Simulation summary

Formula & Symmetry & System & Theory & Result \\
\hline
Sn4Pb2STe5 & P3m1 & - & PBE0 & calculated Eg (direct) 0.982 eV \\
TiNbGe2Si2 & C2 & -2.4% uniaxial strain along [010] & LDA & electronic DOS in a window of about ±0.2 eV centered on the Fermi energy 0.284 states/eV per atom \\